Calculated properties

formula, symmetry, case, method, remark, result
α-cristobalite SiO2(101) surface with 4.9 single silanol groups per nm², -, "band of the bend of SH bonded to Mo (one mode per cell) at the reacting site after the step O-MoOCl3* + H2S → O-MoOCl2(SH)* + HCl (earlier: MoOCl4 binds at O-H and loses Cl as HCl), in-plane cell area of 1.6 nm²", rev-vdW-DF2, "not checked against measurements; the product may have lower forms; less sure, as it couples to atoms that were held", out-of-plane IR intensity per cell 1.5 km/mol
reaction Al(N(CH3)2)(acac)* → Al(N(CH3)2)* + acac* on Al/Cu-terminated θ-CuAl2(101), -, acac: acetylacetonate, rev-vdW-DF2, DFT didn't follow the whole path, "r(Al···O) of the scissile bond in the transition structure 2.64 angstrom; rigid-slab imaginary frequency at the first-order saddle point, given as a positive number 35 cm^-1; total net Bader charge of the adsorbed species in the TS geometry -1.17 e; ZPE correction to the forward barrier -0.02 eV"
amorphous In-Ga-Zn oxide (In:Ga:Zn = 3:1:1), -, "O atom (bonded to 2 In and 2 Zn; 2.98 Å from the defect) at an O vacancy (charge +2; the missing O was bonded to 2 In and 2 Zn; nearest metals Zn at 2.2 Å, In at 2.5 Å, Zn at 2.6 Å, In at 2.7 Å and Zn at 3.6 Å)", DFT (r2SCAN), such values missed their lab check; a learned potential made the glass, C_Q(¹⁷O) 3.29 MHz; asymmetry parameter η of the electric field gradient tensor 0.13
monoclinic ZrO2, -, "point defect Nb_{Zr}, charge -1, spin 1, about C1 symmetry, nucleus: O with 3 Zr at 2.14 to 2.22 Å and 1 Nb at 2.27 Å, 2.27 Å from the atom with the most spin", hybrid DFT (HSE06), -, integrated p spin density inside the atomic PAW sphere 0.004 electrons
a-SiO2/β-Ga2O3(-201), -, O atom (bonded to 3 Si at 1.77 to 1.79 Å; 4.8 Å from the defect's centre; 4.2 Å into the amorphous SiO2 from the interface) at an O vacancy (charge +2; 1.3 Å into the amorphous SiO2 from the interface) in a stack, PBEsol ΔSCF on HSE06 geometries, atoms' shifts narrowly missed their lab check; one small model of the interface; includes a wider rearrangement of the stack; atoms move off their sites; includes this model's interface dipole, core-level O 1s binding-energy shift relative to the mean line inside the β-Ga2O3 without the defect 3.89 eV; initial-state part of the O 1s shift (relative to the mean line inside the β-Ga2O3 without the defect) 2.75 eV; final-state (screening) part of the O 1s shift (relative to the mean line inside the β-Ga2O3 without the defect) 1.14 eV
clean monoclinic HfO2(-111) slab, -, "intact adsorbed Zr(NMe2)4, coverage 0.76 × 10¹⁴ cm⁻²", r2SCAN on r2SCAN+rVV10 geometries, -, ΔVL on adsorption with respect to the adsorbate-free substrate -0.64 eV
beta-Si3N4, -, "Si_{N}-Mg_{Si}, 3-fold Si-coordinated N site, mean distance 1.73 Å, total magnetic moment 0 μB for q = +1 and 1 μB for q = 0", HISS, such values missed their lab check, "relaxation energy in charge state +1, from the equilibrium geometry of charge state 0 1.03 eV; SHR in charge state +1, from the geometry of charge state 0 23; effective phonon energy at charge +1, +1/0 configuration coordinate 38 meV; relaxation energy in charge state 0, from the equilibrium geometry of charge state +1 1.08 eV; SHR in charge state 0, from the geometry of charge state +1 24; effective phonon energy at charge 0, +1/0 configuration coordinate 40 meV"
reaction CH3CH(CH3)OH* → CH3C(CH3)OH* + H* on Ru(0001) precovered with 1.3 hfac per nm², -, "1.59 nm² cell, hfac: hexafluoroacetylacetonate", harmonic transition-state theory on r2SCAN+rVV10//rev-vdW-DF2, "the same calculation in rev-vdW-DF2 missed its lab check on clean surfaces' barriers; may be too fast, as any rise to the separated fragments isn't counted", log₁₀ of the forward rate constant kf (s⁻¹) at 200 °C 5.1; log₁₀ of the forward rate constant kf (s⁻¹) at 300 °C 6.4; log₁₀ of the forward rate constant kf (s⁻¹) at 400 °C 7.4
anatase (TiO2), -, "point defect Sn_{Ti}, N↑ − N↓ equivalent to 1 μB at q = +1 and 0 μB at q = 0", DFT (r2SCAN), "one charge would lose its carrier to a band; from an extrapolated curve; such barriers missed their lab check, and real ones can be far lower", Marcus activation energy for electron capture by the defect in charge state +1 0.82 eV
non-crystalline In–Ga–Zn oxide with [In]:[Ga]:[Zn] = 1:3:6, -, "O atom (bonded to 1 In, 1 Ga and 2 Zn at 1.85 to 2.21 Å), pristine, quenched model 8", LAK on r2SCAN geometries, such values missed their lab check; a learned potential made the glass, C_Q(¹⁷O) 2.40 MHz
h-BN, "P6_3/mmc, hexagonal", "point defect V_{B}, at the measured lattice, charge 0, spin 1/2, about C2v symmetry, nucleus: B with 3 N at 1.41 to 1.46 Å, 2.96 Å from the atom with the most spin, mean of 2 alike", hybrid DFT (HSE06), may be spin-contaminated; in a test radical the isotropic part was over 25% off the all-electron value, smallest-magnitude ¹¹B A-tensor principal component -4.54 MHz; ¹¹B principal hyperfine component A2 (intermediate in magnitude) 13.8 MHz; principal ¹¹B hyperfine coupling constant with the largest absolute value 14.9 MHz; core spin-polarisation contribution to the ¹¹B Fermi contact term -0.57 MHz
Co on a Ru site at the Σ9 (221)[1-10] symmetric tilt grain boundary of CsCl-structured RuAl, -, "most stable site, solute coverage of 1 atom per 0.80 nm²", DFT (r2SCAN), -, "shortest Co-Al distance from the solute 2.59 angstrom; shortest Co-Ru distance from the solute 2.69 angstrom; Bader charge of the cobalt solute -0.30 e; atomic magnetic moment of the Co solute, Hirshfeld partitioning 1.75 μB; Voronoi volume of the Co solute 14.2 Å³"
reactant complex of the gas-phase reaction Hf(CH3)2Cp2 + Si(OH)(OSiH3)3 → Hf(CH3)2Cp(OH) + Si(OSiH3)3(cyclo[CHCHCHCHCH]), -, singlet; second reactant: a molecular model of a lone silanol; surface modeled: silica, ωB97M-V//ωB97X-D3(BJ), not checked against measurements, 298 K enthalpy referenced to the isolated reactants -31.8 kJ/mol
3C-SiC, -, "point defect Ru_{Si}, 3C polytype, charge +1, spin 1/2, about D2d symmetry, nucleus: C with 4 Si at 1.88 to 1.89 Å, 4.75 Å from the atom with the most spin, mean of 4 alike", r2SCAN on HSE06 geometries, -, net unpaired spin inside the atomic Voronoi polyhedron 0.009 electrons
an O vacancy with added F near the interface of HfO2 on Si(001), -, "2.7 Å into the amorphous HfO2 from interface 1, the upper (001) face of Si against HfO2", DFT (r2SCAN), one site in one model; a nearby site is lower; a lower state of another sort isn't counted; a lower structure may be missing; not checked against measurements, "BE relative to gas-phase atomic F (EF − EV = 0 in Si, positive = favorable binding) 5.74 eV; binding energy relative to an isolated F atom with the Fermi level at Si midgap (positive = bound) 6.12 eV; dissociation energy to release a free F atom with the Fermi level at the CBM of Si (positive if bound) 6.50 eV"
gas-phase oxidative-addition pathway from Co(CH2CHCH2)(CO)2 + SiH2Cl2 to Co(CH2CHCH2)(SiH2Cl)Cl(CO)2, -, -, r2SCAN-D4//ωB97X-D3(BJ), "the same calculation in ωB97M-V missed its lab check on transition metals' reaction enthalpies; a species has a lower, rearranged form; the path may end in a higher isomer of the product", ΔrH(298 K) -0.1 kJ/mol
"bare Ge(100), with buckled dimers (p(2×2))", -, "band of the rock of CH2 bonded to C and N (mixed with the rock of CH3 bonded to C; N-C stretch of CH3 bonded to N; the higher in wavenumber of 2 such; one mode per cell) at the reacting site after the step Hf(NEtMe)4 → Hf(NEtMe)3* + NEtMe*, 1.3 nm² cell", r2SCAN+rVV10, the product may have lower forms, contribution of the assigned motion to the band 25 %
Si(111) with one Br bonded to every outermost Si atom, -, "etch step (*Si)3SiBr + Cl(g) → Si-Cl-Si, with the radical bridging the two atoms whose bond has parted (Cl• breaking the Si-Si back bond), surface area of 1.15 nm² per cell", HSE06-D3(BJ)//r2SCAN+rVV10, this method missed its lab check on barriers; a higher saddle may lie on the way; a lower path may exist; any barrier to the etchant's arrival is left out; semilocal DFT tends to lower or remove radicals' barriers; the saddle covers only a later part of the step; without the halogen atom's spin-orbit coupling, ΔETS (relative to the separated reactants) 0.66 eV
bare Rh(111) surface, -, "ordered monolayer of the thiol C11H24OS (R-SH → RS* + ½ H2, R = 11-hydroxyundecyl), 5.36 molecules per square nanometre, with 1 in the computational cell", rev-vdW-DF2, not checked against measurements, reaction energy per molecule relative to the uncoated surface and gas-phase molecules (negative = favorable) -2.73 eV; reaction energy per unit area relative to the uncoated surface and gas-phase molecules (negative = favorable) -14.7 eV/nm²; work function of the bare surface 5.46 eV
HfB2, "P6/mmm, hexagonal", point defect Ni_{Hf}, optB86b-vdW on r2SCAN geometries, not checked against measurements; may not be converged with the cell's size, solution energy of Ni relative to bulk Ni and bulk Hf 4.36 eV
tetragonal rutile SnO2, -, "Nb_{Sn}-Al_{Sn}, lowest-energy configuration for each charge state", DD-r2SCAN, not checked against measurements, (1+/0) defect level above the top of the valence band 1.00 eV; pressure coefficient of the (+1/0) transition level relative to the valence band maximum -7 meV/GPa; pressure coefficient of EC − ε(+1/0) 61 meV/GPa
inward O diffusion at the C54 TiSi2(131) surface with Si/Ti termination, -, "cell axes ordered a < b < c, 1.4 O/nm², surface → subsurface (0–2.15 Å), most stable sites", RPBE + harmonic transition-state theory on rescaled rev-vdW-DF2 geometries and vibrations, not checked against measurements, lg(k/s⁻¹) at 200 °C -12.2; lg(k/s⁻¹) at 300 °C -7.8; lg(k/s⁻¹) at 400 °C -4.7
amorphous In-Ga-Zn oxide (In:Ga:Zn = 10:1:1), -, "Zn atom (bonded to 5 O; 3.71 Å from the defect) at an O vacancy (charge +2; the missing O was bonded to 3 In and 1 Ga; nearest metals Ga at 2.0 Å, In at 2.3 Å, In at 2.4 Å, In at 2.9 Å and In at 3.5 Å)", DFT (r2SCAN), such values missed their lab check; a learned potential made the glass; includes a lasting rearrangement of the glass, ⁶⁷Zn quadrupole coupling C_Q (eQV_zz/h) 13.8 MHz; asymmetry parameter η of the electric field gradient tensor 0.19
gas-phase dissociation SbMe2(OiPr)⁺ → SbMe(OiPr)⁺ + CH3, -, -, ωB97M-V//ωB97X-D3(BJ), not checked against measurements, ΔE_diss(0 K) 1.55 eV
uncoated rutile-phase GeO2(110), -, "ordered monolayer of the sulfonic acid C6H6O3S (R-SO3H → RSO3* + H*, R = phenyl, H* on a surface anion), 3.74 molecules per square nanometre, with 2 in the computational cell", r2SCAN+rVV10 on rev-vdW-DF2 geometries, not checked against measurements; sensitive to the slab's thickness, reaction energy per molecule relative to the uncoated surface and gas-phase molecules (negative = favorable) -2.68 eV
θ-Al2O3, -, "V_{Al}-N_{O}, charge +1, spin 1/2, on the Al site with 4 O at a mean 1.77 Å and the O site with 3 Al at a mean 1.83 Å, about C1 symmetry, nucleus: O with 4 Al at 1.87 to 2.00 Å, 2.34 Å from the atom with the most spin", r2SCAN on HSE06 geometries, -, ¹⁷O quadrupole coupling constant 2.35 MHz; net unpaired spin inside the atomic Voronoi polyhedron 0.026 electrons
BeSe, "F-43m, cubic", [110] tensile deformation with full transverse and shear relaxation, DFT (r2SCAN), -, "lowest vibrational frequency of a small supercell strained 20% in tension (rigid translations removed, imaginary shown as negative) 1.96 THz"
NH3-assisted Si-N hydrolysis step in aqueous etching of SiCN (modeled by the Si(CH3)(NH2)2-NHSiH3 cluster), -, "3 added explicit waters, c(etchant) = 1 mol/L, along the associative path", ωB97M-V/SMD//B3LYP-D4, this method missed its lab check, "free energy of the pre-reaction complex with respect to the isolated reactants at 25 °C 18.6 kJ/mol; relative free energy ΔG of the adduct IM1 at 25 °C (separated reactants taken as zero) 80.6 kJ/mol; relative Gibbs energy of the adduct INT2 (25 °C, separated reactants as zero) 8.0 kJ/mol; relative free energy ΔG of the adduct INT3 at 25 °C with the separated reactants as reference 49.3 kJ/mol; Gibbs free energy change from the separated reactants to the fourth intermediate (an adduct) at 25 °C 30.5 kJ/mol; relative Gibbs energy of the post-reaction complex (25 °C, separated reactants as zero) -24.4 kJ/mol"
bixbyite In2O3, "Ia-3, cubic", "Ti_{In}-Si_{In}, charge +2, C1 symmetry, local vibrational mode: the highest of 5 found about its light atoms, mainly a stretch of O-Si", PBEsol at r2SCAN's lattice, "its lab check passed, but had no case like this", harmonic wavenumber 757 cm^-1
zinc blende GaP, -, "point defect As_{i}, N_defect = 1e20 cm^-3, charge state -1, free-carrier scattering omitted", r2SCAN + T-matrix and Boltzmann transport, this method missed its lab check on dopants that give free carriers; the defect's scattering is probably a little low, average phonon-defect scattering rate at 0.5 THz 0.16 ns⁻¹; average phonon-defect scattering rate at 1 THz 5.0 ns⁻¹; average phonon-defect scattering rate at 1.5 THz 140 ns⁻¹; average phonon-defect scattering rate at 2 THz 180 ns⁻¹; average phonon-defect scattering rate at 3 THz 100 ns⁻¹
Al(C2H5)3 adsorbed on Al/Sc-terminated Al3Sc(111) precovered with 2.5 (MeCp) per nm², -, 2.03 nm² cell, rev-vdW-DF2, this method missed its lab check on clean surfaces; the surface itself rearranges; may include a further rebuilding of the surface; the clean surface's cell may differ in width; it binds differently on the clean surface, coverage-induced change in adsorption energy from the clean surface (positive if weaker) 0.56 eV
V_O defect in the vicinity of the interface between Al2O3 and the In-terminated (001) surface of InAs, -, "0.4 Å into the amorphous Al2O3 from interface 1, the upper cation-terminated (001) face of InAs against Al2O3, total charge +1, reaction: H in the O vacancy → the vacancy + H on a nearby anion", hybrid DFT (HSE06), one path at one site in one model; an end point may not be fully relaxed; not checked against measurements, "forward activation energy 1.70 eV; reverse activation energy 1.14 eV; reaction energy, ΔE 0.56 eV"